First-principles data

[rev-vdW-DF2] CO adsorbed on Rh(111) already carrying 9.9 AlCl adsorbates per square nanometre, simulation cell of 1.01 nm² in the surface plane (remark: the layer rearranges into a higher form than its reference, and a lower one may exist; an adsorbed state may be short-lived): minimum bond length from adsorbed-species carbon to surface rhodium = 2.02 Å, adsorbate C–O bond length = 1.21 Å